First-principles data

crystal	space group	case	theory	remark	result
rhombohedral Mg3N2(0001) slab	R3m	-	DFT-r2SCAN	may be polar	surface energy σ 1.46 J/m2
monoclinic ordered Ga0.6Al1.4Se3	Cc	-	DFT-r2SCAN	-	V/N 25.4 Å³ per atom
tetragonal Be2PdS3	P4_2/mmc	-	DFT-r2SCAN	-	enthalpy of formation -0.95 eV atom⁻¹
monoclinic FeTaTe3	P2_1/m	-	r2SCAN+rVV10	-	thermal-conductivity-weighted median phonon mean free path at room temperature from r2SCAN BTE calculations 45.3 nm; proportion of heat-carrying phonon scattering due to four-phonon interactions in an r2SCAN BTE calculation at room temperature 3.8 %
monoclinic HgBiSb	C2/m	-	r2SCAN+rVV10	-	current spin polarization (I_maj − I_min)/(I_maj + I_min) 0.00 %; vF (rms) 9.96 10⁵ m/s; minimum directional plasma frequency 3.07 eV; product of bulk resistivity and electron mean free path 24.6 10⁻¹⁶ Ω m²; ρ0λ along the optimal transport axis 13.9 10⁻¹⁶ Ω m²; ρλ along the worst axis 44.2 10⁻¹⁶ Ω m²
cubic Ga4Si3P4N12	P-43n	-	DFT-r2SCAN	-	bulk modulus 178 GPa
Pd3Te4	R-3m	(0001) surface	r2SCAN+rVV10	-	surface energy σ 0.36 J/m2
orthorhombic Y2HfO5(011) slab	Cmcm	-	DFT-r2SCAN	-	surface energy σ 1.13 J/m2
Nb4WSi3	I4/mcm	(111) surface	DFT-r2SCAN	-	surface energy σ 2.51 J/m2
trigonal AcMg2Bi2	P-3m1	-	r2SCAN+rVV10, from the Fermi surface	-	direction-averaged plasma frequency 3.62 eV
orthorhombic KHg2	Imma	-	DFT-r2SCAN	-	magnetic moment 0.00 μB per atom
trigonal Hg2Sn(01-13) slab	P-3m1	-	r2SCAN+rVV10	perhaps lowered by a distortion	surface energy σ 0.47 J/m2